B2 CsBr: calculated and measured properties

Formation energy: lab: -94.3 kcal/mol, or -2.04 eV/atom (formation enthalpy, CsCl type, 298 K) | calculated: PBE0 -1.921 eV/atom; HSE06 hybrid DFT -1.903 eV/atom; DFT-LDA -2.061 eV/atom; MS2 -1.882 eV/atom; vdW-DF3-opt2 -1.865 eV/atom; r2SCAN meta-GGA -2.027 eV/atom; DFT (PBEsol) -1.909 eV/atom; DFT (PBE) -1.837 eV/atom; rev-vdW-DF2 -1.862 eV/atom; RPBE -1.729 eV/atom; r²SCAN0 -2.086 eV/atom; B3LYP -1.955 eV/atom; r²SCAN+D3 -2.056 eV/atom; PET-OMat-S (machine-learned potential) -1.878 eV/atom
Bulk modulus: lab: 15.7 GPa (B2 (CsCl-type)); 16 GPa (cubic, 293 K, polycrystal average from single-crystal data); 15.5 GPa (CsCl type); 15.6 GPa (adiabatic) | calculated: revPBE+D3 12 GPa; DFT-LDA 21.2 GPa; DFT (PBEsol) 15.87 GPa; r²SCAN+rVV10, Reuss's bound at 300 K 15.2 GPa; DFT (PBE) 12.3 GPa; HSEsol 16.1 GPa; RPA, on the r²SCAN+rVV10 structure 18.2 GPa; HSE06 hybrid DFT 13.3 GPa; r2SCAN meta-GGA 15.55 GPa; optB86b-vdW 16.9 GPa; vdW-DF-cx 15.6 GPa; PET-MAD-S 1.6 (machine-learned potential) 13.56 GPa; r²SCAN0 15.8 GPa; PBE0 13.3 GPa
Cohesive energy: lab: 139.7 kcal/mol, or 3.029 eV per atom; 591 kJ/mol, or 3.06 eV per atom (heats of formation) | calculated: r2SCAN meta-GGA 3.03 eV/atom; r²SCAN+rVV10 3.19 eV/atom; AFQMC on cohesion (with the RPA's size correction) 3.14 eV/atom; DFT (PBE) 2.82 eV/atom
Shear modulus: lab: 8.8 GPa (cubic, 293 K, polycrystal average from single-crystal data); 8.9 GPa (CsCl type, single crystal, 286 K, Hill average of single-crystal constants, ultrasonic pulse); 8.6 GPa | calculated: HSE06 hybrid DFT 7.42 GPa; rev-vdW-DF2 10.3 GPa; BEEF-vdW 6.18 GPa; SCAN 9.71 GPa; DFT (PBE) 6.61 GPa; r²SCAN+D3 10.3 GPa; vdW-DF2 8.46 GPa; optB88-vdW 10.4 GPa; PET-OMAD-S (machine-learned potential) 9.07 GPa; WC 10.64 GPa; r2SCAN meta-GGA 9.44 GPa; DFT-LDA 12.21 GPa; PBE0 7.59 GPa; DFT (PBEsol) 9.51 GPa